Computed values

reaction WCl5* + B* → WCl4* + BCl* on the W(110) surface
functional: harmonic transition-state theory on r²SCAN+rVV10//rev-vdW-DF2
remark: the same calculation in rev-vdW-DF2 missed its lab check on barriers; the barrier may be far too high, as the path may not begin at the reactant's lowest pose; only an estimate, as no saddle converged
log10 of the forward rate constant in s⁻¹ (200 °C, per site at unit coverages): 6.6
log10 of the forward rate constant in s⁻¹ (300 °C, per site at unit coverages): 7.5
log10 of the forward rate constant in s⁻¹ (400 °C, per site at unit coverages): 8.2
log10 of the backward rate constant in s⁻¹ (300 °C, per site at unit coverages): 5.1

SiH3SiH2SiH2(a) → SiH3SiH2(a) + SiH2(a) at the Si-terminated CoSi2(111) surface
functional: harmonic transition-state theory on RPBE//rev-vdW-DF2
remark: a pose with a barely broken bond is lower
log10 of the forward rate constant in s⁻¹ (200 °C): 9.7
log10 of the forward rate constant in s⁻¹ (300 °C): 10.2
log10 of the forward rate constant in s⁻¹ (400 °C): 10.5

reaction HBr* + O* → OH* + Br* on Mo(110)
functional: harmonic transition-state theory on optB88-vdW//rev-vdW-DF2
remark: the same calculation in rev-vdW-DF2 missed its lab check on barriers
log10 of the forward rate constant in s⁻¹ (200 °C, per site at unit coverages): 12.0
log10 of the forward rate constant in s⁻¹ (300 °C, per site at unit coverages): 12.1
log10 of the forward rate constant in s⁻¹ (400 °C, per site at unit coverages): 12.1
log10 of the backward rate constant in s⁻¹ (300 °C, per site at unit coverages): 1.1

the reaction NbBr3* → NbBr2* + Br* on Si-terminated NbSi2(10-12)
functional: harmonic transition-state theory on RPBE//rev-vdW-DF2
remark: the surface itself rearranges
log10 of the forward rate constant in s⁻¹ (200 °C): 9.6
log10 of the forward rate constant in s⁻¹ (300 °C): 10.1
log10 of the forward rate constant in s⁻¹ (400 °C): 10.5
log10 of the backward rate constant in s⁻¹ (300 °C, per site at unit coverages): 12.1

elementary step c-(CH2CHCHCHCHCH)* → C6H6* + H* over Rh(211)
functional: harmonic transition-state theory on RPBE//rev-vdW-DF2
log10 of the forward rate constant in s⁻¹ (200 °C): 8.7
log10 of the forward rate constant in s⁻¹ (300 °C): 9.5
log10 of the forward rate constant in s⁻¹ (400 °C): 10.1
log10 of the backward rate constant in s⁻¹ (300 °C, per site at unit coverages): 4.0

bond scission of adsorbed CH3CHCH that gives CH3CCH* and H* on nickel (111)
functional: harmonic transition-state theory on r²SCAN+rVV10//rev-vdW-DF2
remark: the same calculation in rev-vdW-DF2 missed its lab check on barriers
log10 of the forward rate constant in s⁻¹ (200 °C): 10.3
log10 of the forward rate constant in s⁻¹ (300 °C): 10.7
log10 of the forward rate constant in s⁻¹ (400 °C): 11.0
log10 of the backward rate constant in s⁻¹ (300 °C, per site at unit coverages): 4.6

reaction CH3NC(CH2)NCH2* + O* → CH3NC(CH2)NCH* + OH* on the Ru(10-11) surface
functional: harmonic transition-state theory on r²SCAN+rVV10//rev-vdW-DF2
remark: the same calculation in rev-vdW-DF2 missed its lab check on barriers
log10 of the forward rate constant in s⁻¹ (200 °C, per site at unit coverages): 0.0
log10 of the forward rate constant in s⁻¹ (300 °C, per site at unit coverages): 2.3
log10 of the forward rate constant in s⁻¹ (400 °C, per site at unit coverages): 3.9
log10 of the backward rate constant in s⁻¹ (300 °C, per site at unit coverages): 3.2

SiH4* + F* → SiH3* + HF* on Si-terminated TaSi2(10-12)
functional: harmonic transition-state theory on r²SCAN+rVV10//rev-vdW-DF2
remark: the same calculation in rev-vdW-DF2 missed its lab check on barriers; the surface itself rearranges; the barrier may be far too high, as the path may not begin at the reactant's lowest pose
log10 of the forward rate constant in s⁻¹ (200 °C, per site at unit coverages): -4.0
log10 of the forward rate constant in s⁻¹ (300 °C, per site at unit coverages): -1.0
log10 of the forward rate constant in s⁻¹ (400 °C, per site at unit coverages): 1.1
log10 of the backward rate constant in s⁻¹ (300 °C, per site at unit coverages): 5.9

the reaction SiN* → N* + Si* on Al-terminated RuAl(100)
functional: harmonic transition-state theory on rev-vdW-DF2
remark: this method missed its lab check on barriers
log10 of the forward rate constant in s⁻¹ (200 °C): -0.7
log10 of the forward rate constant in s⁻¹ (300 °C): 1.7
log10 of the forward rate constant in s⁻¹ (400 °C): 3.4
log10 of the backward rate constant in s⁻¹ (300 °C, per site at unit coverages): 3.3

reaction Ni(dmap)* → Ni* + dmap* on Al/Ni-terminated NiAl(110), dmap: 1-dimethylamino-2-propoxide
functional: harmonic transition-state theory on rev-vdW-DF2
remark: this method missed its lab check on barriers
log10 of the forward rate constant in s⁻¹ (200 °C): 4.9
log10 of the forward rate constant in s⁻¹ (300 °C): 6.4
log10 of the forward rate constant in s⁻¹ (400 °C): 7.4
log10 of the backward rate constant in s⁻¹ (300 °C, per site at unit coverages): 10.7

elementary step SiCl3CH3(ad) → CH3(ad) + SiCl3(ad) on TiSi(210) terminated by Si atoms (axis order b < c < a)
functional: harmonic transition-state theory on RPBE//rev-vdW-DF2
remark: a lower path, on which other bonds change too, may exist; the reactant is unbound in this method, so this means little
log10 of the forward rate constant in s⁻¹ (200 °C): -12.6
log10 of the forward rate constant in s⁻¹ (300 °C): -8.3
log10 of the forward rate constant in s⁻¹ (400 °C): -5.2

CN(ads) → C(ads) + N(ads) over Al-terminated Al3Ta (110)
functional: harmonic transition-state theory on r²SCAN+rVV10//rev-vdW-DF2
remark: the same calculation in rev-vdW-DF2 missed its lab check on barriers
log10 of the forward rate constant in s⁻¹ (200 °C): -4.1
log10 of the forward rate constant in s⁻¹ (300 °C): -1.1
log10 of the forward rate constant in s⁻¹ (400 °C): 1.0
log10 of the backward rate constant in s⁻¹ (300 °C, per site at unit coverages): 2.6

cleavage of oxygen from surface-bound CH3CH(CH3)O, with CH3CHCH3 and O both staying adsorbed, on Al3Ti(110) terminated by aluminum
functional: harmonic transition-state theory on r²SCAN+rVV10//rev-vdW-DF2
remark: the same calculation in rev-vdW-DF2 missed its lab check on barriers; the barrier may be too low, as DFT didn't follow the whole path
log10 of the forward rate constant in s⁻¹ (200 °C): 5.7
log10 of the forward rate constant in s⁻¹ (300 °C): 7.1
log10 of the forward rate constant in s⁻¹ (400 °C): 8.0
log10 of the backward rate constant in s⁻¹ (300 °C, per site at unit coverages): 0.8

the reaction CH2OH* → CHOH* + H* on Si-terminated IrSi(011) (axes b < a < c)
functional: harmonic transition-state theory on r²SCAN+rVV10//rev-vdW-DF2
remark: the same calculation in rev-vdW-DF2 missed its lab check on barriers
log10 of the forward rate constant in s⁻¹ (200 °C): 7.6
log10 of the forward rate constant in s⁻¹ (300 °C): 8.6
log10 of the forward rate constant in s⁻¹ (400 °C): 9.4
log10 of the backward rate constant in s⁻¹ (300 °C, per site at unit coverages): 9.2

dissociation of adsorbed SiHCl3 into adsorbed SiCl3 and adsorbed H on the Ru/Si-terminated (110) surface of CsCl-type RuSi
functional: harmonic transition-state theory on optB88-vdW//rev-vdW-DF2
remark: the same calculation in rev-vdW-DF2 missed its lab check on barriers; the path may rise further; it probably has a faster way to split; only an estimate, as no saddle converged
log10 of the forward rate constant in s⁻¹ (200 °C): 12.2
log10 of the forward rate constant in s⁻¹ (300 °C): 12.2
log10 of the forward rate constant in s⁻¹ (400 °C): 12.2
log10 of the backward rate constant in s⁻¹ (300 °C, per site at unit coverages): 1.6
log10 of the reaction probability per collision from the gas (300 °C): -0.6

cleavage of hydrogen from surface-bound AlH(CH3)2Cl, with Al(CH3)2Cl and H both staying adsorbed, on θ-CuAl2(001) terminated by aluminum
functional: harmonic transition-state theory on r²SCAN+rVV10//rev-vdW-DF2
remark: the same calculation in rev-vdW-DF2 missed its lab check on barriers; an adsorbate has partly split
log10 of the forward rate constant in s⁻¹ (200 °C): 9.4
log10 of the forward rate constant in s⁻¹ (300 °C): 10.0
log10 of the forward rate constant in s⁻¹ (400 °C): 10.5

CH3CH(CH2)NC(CH2)NC(CH3)CH3* dissociation into CH3CH(CH2)NC(CH2)N* and CH3CCH3* on the Ni/Si-terminated NiSi(111) surface
functional: harmonic transition-state theory on RPBE//rev-vdW-DF2
remark: the surface itself rearranges
log10 of the forward rate constant in s⁻¹ (200 °C): 8.9
log10 of the forward rate constant in s⁻¹ (300 °C): 10.0
log10 of the forward rate constant in s⁻¹ (400 °C): 10.8

reaction step CoCl2* + Al(CH3CH(CH2)CH3)2* → CoCl* + Al(CH3CH(CH2)CH3)2Cl* on CoAl(110) with both Al and Co in the terminating layer
functional: harmonic transition-state theory on RPBE//rev-vdW-DF2
remark: the program warned about an electronic state; the barrier may be too low, as DFT didn't follow the whole path
log10 of the forward rate constant in s⁻¹ (200 °C, per site at unit coverages): 10.8
log10 of the forward rate constant in s⁻¹ (300 °C, per site at unit coverages): 11.2
log10 of the forward rate constant in s⁻¹ (400 °C, per site at unit coverages): 11.5
log10 of the backward rate constant in s⁻¹ (300 °C, per site at unit coverages): 4.8

decomposition of chemisorbed or physisorbed SiCl2 to surface-bound SiCl and Cl on Si/Ti-terminated Ti5Si3(0001)
functional: harmonic transition-state theory on RPBE//rev-vdW-DF2
remark: the program warned about an electronic state; its magnetic state may differ from rev-vdW-DF2's; the barrier may be too low, as DFT didn't follow the whole path; the saddle is mainly another motion than the bond's breaking
log10 of the forward rate constant in s⁻¹ (200 °C): 8.3
log10 of the forward rate constant in s⁻¹ (300 °C): 9.1
log10 of the forward rate constant in s⁻¹ (400 °C): 9.7

reaction Ti(N(CH3)2)Cp(NH)* → TiCp(NH)* + N(CH3)2* on N/Ti-terminated TiN(100)
functional: harmonic transition-state theory on rev-vdW-DF2
remark: this method missed its lab check on barriers
log10 of the forward rate constant in s⁻¹ (200 °C): -5.1
log10 of the forward rate constant in s⁻¹ (300 °C): -1.8
log10 of the forward rate constant in s⁻¹ (400 °C): 0.5
log10 of the backward rate constant in s⁻¹ (300 °C, per site at unit coverages): 7.2

the reaction Si3H8* → SiH3SiH2SiH2* + H* on Si-terminated NiSi2(111)
functional: harmonic transition-state theory on RPBE//rev-vdW-DF2
remark: the reactant is unbound in this method, so this means little
log10 of the forward rate constant in s⁻¹ (200 °C): 3.5
log10 of the forward rate constant in s⁻¹ (300 °C): 5.0
log10 of the forward rate constant in s⁻¹ (400 °C): 6.1

surface reaction MoO(NH3)Cl3(ads) → MoO(HCl)(NH2)Cl2(ads) on Mo/N-terminated β-Mo2N(001)
functional: harmonic transition-state theory on rev-vdW-DF2
remark: this method missed its lab check on barriers
log10 of the forward rate constant in s⁻¹ (200 °C): -0.5
log10 of the forward rate constant in s⁻¹ (300 °C): 1.7
log10 of the forward rate constant in s⁻¹ (400 °C): 3.3
log10 of the backward rate constant in s⁻¹ (300 °C): 9.7

cleavage of one Al–I bond of Al(acac)I2* to yield Al(acac)I* and I* on the Al/Sc-terminated (111) surface of Al3Sc, acac: acetylacetonate
functional: harmonic transition-state theory on optB88-vdW//rev-vdW-DF2
remark: the same calculation in rev-vdW-DF2 missed its lab check on barriers
log10 of the forward rate constant in s⁻¹ (200 °C): 10.9
log10 of the forward rate constant in s⁻¹ (300 °C): 11.2
log10 of the forward rate constant in s⁻¹ (400 °C): 11.4
log10 of the backward rate constant in s⁻¹ (300 °C, per site at unit coverages): 10.8
log10 of the reaction probability per collision from the gas (300 °C): 0.0

SiBr2I* → SiBrI* + Br* on the Si-terminated (10-11) surface of hexagonal MoSi2
functional: harmonic transition-state theory on rev-vdW-DF2
remark: this method missed its lab check on barriers; the surface itself rearranges
log10 of the forward rate constant in s⁻¹ (200 °C): 9.4
log10 of the forward rate constant in s⁻¹ (300 °C): 10.0
log10 of the forward rate constant in s⁻¹ (400 °C): 10.4
log10 of the backward rate constant in s⁻¹ (300 °C, per site at unit coverages): 2.8

decomposition of chemisorbed or physisorbed CH3CH2CHC to surface-bound CH3CHCHC and H on Al/Ir-terminated IrAl(110)
functional: harmonic transition-state theory on r²SCAN+rVV10//rev-vdW-DF2
remark: the same calculation in rev-vdW-DF2 missed its lab check on barriers
log10 of the forward rate constant in s⁻¹ (200 °C): 7.7
log10 of the forward rate constant in s⁻¹ (300 °C): 8.5
log10 of the forward rate constant in s⁻¹ (400 °C): 9.1
log10 of the backward rate constant in s⁻¹ (300 °C, per site at unit coverages): 7.5

the reaction Ir(acac)* + O* → Ir* + CH3C(O)2CHC(CH3)O* on Ir(211), acac: acetylacetonate
functional: harmonic transition-state theory on r²SCAN+rVV10//rev-vdW-DF2
remark: the same calculation in rev-vdW-DF2 missed its lab check on barriers; the barrier may be too low, as DFT didn't follow the whole path; only an estimate, as no saddle converged
log10 of the forward rate constant in s⁻¹ (200 °C, per site at unit coverages): -5.0
log10 of the forward rate constant in s⁻¹ (300 °C, per site at unit coverages): -1.7
log10 of the forward rate constant in s⁻¹ (400 °C, per site at unit coverages): 0.5
log10 of the backward rate constant in s⁻¹ (300 °C, per site at unit coverages): 9.5

reaction Al(N(CH3)2)3* + TiCpCl3* → Al(N(CH3)2)3Cl* + TiCpCl2* on Al-terminated γ-TiAl(110)
functional: harmonic transition-state theory on RPBE//rev-vdW-DF2
remark: may include the slab's own magnetism; close to its periodic image, so may depend on the cell's size
log10 of the forward rate constant in s⁻¹ (200 °C, per site at unit coverages): -4.5
log10 of the forward rate constant in s⁻¹ (300 °C, per site at unit coverages): -1.7
log10 of the forward rate constant in s⁻¹ (400 °C, per site at unit coverages): 0.2
log10 of the backward rate constant in s⁻¹ (300 °C, per site at unit coverages): -1.9

formation of SiOC(CF3)(CHC(CF3)(O))* and CH3* from Si(CH3)(OC(CF3)(CHC(CF3)(O)))* on the (111) surface of copper
functional: harmonic transition-state theory on optB88-vdW//rev-vdW-DF2
remark: the same calculation in rev-vdW-DF2 missed its lab check on barriers
log10 of the forward rate constant in s⁻¹ (200 °C): -4.7
log10 of the forward rate constant in s⁻¹ (300 °C): -1.7
log10 of the forward rate constant in s⁻¹ (400 °C): 0.5
log10 of the backward rate constant in s⁻¹ (300 °C, per site at unit coverages): 9.7

COH* → CO* + H* on C49 TiSi2(021) (Si-terminated, a < c < b setting)
functional: harmonic transition-state theory on optB88-vdW//rev-vdW-DF2
remark: the same calculation in rev-vdW-DF2 missed its lab check on barriers
log10 of the forward rate constant in s⁻¹ (200 °C): 7.0
log10 of the forward rate constant in s⁻¹ (300 °C): 7.9
log10 of the forward rate constant in s⁻¹ (400 °C): 8.6
log10 of the backward rate constant in s⁻¹ (300 °C, per site at unit coverages): 0.5

the reaction Al(CH3)ClF* → Al(CH3)Cl* + F* on Al/Rh-terminated RhAl(110)
functional: harmonic transition-state theory on r²SCAN+rVV10//rev-vdW-DF2
remark: the same calculation in rev-vdW-DF2 missed its lab check on barriers
log10 of the forward rate constant in s⁻¹ (200 °C): 4.2
log10 of the forward rate constant in s⁻¹ (300 °C): 5.8
log10 of the forward rate constant in s⁻¹ (400 °C): 7.0
log10 of the backward rate constant in s⁻¹ (300 °C, per site at unit coverages): 11.5
log10 of the reaction probability per collision from the gas (300 °C): 0.0

the reaction Ta(N(CH3)2)2* → Ta(CH3NCH2)(N(CH3)2)* + H* on N-terminated ε-TaN(10-11)
functional: harmonic transition-state theory on rev-vdW-DF2
remark: this method missed its lab check on barriers; the barrier may be too low, as DFT didn't follow the whole path
log10 of the forward rate constant in s⁻¹ (200 °C): 8.4
log10 of the forward rate constant in s⁻¹ (300 °C): 9.0
log10 of the forward rate constant in s⁻¹ (400 °C): 9.5
log10 of the backward rate constant in s⁻¹ (300 °C, per site at unit coverages): 0.7

elementary step (CH3)3CNH2* + * → (CH3)3CNH* + H* on tetragonal WSi2(112) with Si termination
functional: harmonic transition-state theory on RPBE//rev-vdW-DF2
log10 of the forward rate constant in s⁻¹ (200 °C): 3.7
log10 of the forward rate constant in s⁻¹ (300 °C): 5.3
log10 of the forward rate constant in s⁻¹ (400 °C): 6.5
log10 of the backward rate constant in s⁻¹ (300 °C, per site at unit coverages): -0.6
log10 of the reaction probability per collision from the gas (300 °C): -7.7